| Compound | Case | Functional | Remark | Electric quadrupole coupling constant C_Q of the O-17 nucleus [MHz] |
|---|---|---|---|---|
| low-density amorphous InGaZnO$_4$ (4.75 g/cm³) | O atom (bonded to 1 In and 2 Zn at 1.88 to 2.14 Å), quenched sample no. 1, free of defects | LAK on r2SCAN geometries | such values missed their lab check; a learned potential made the glass; the sign means little, as η is near 1 | -3.03 |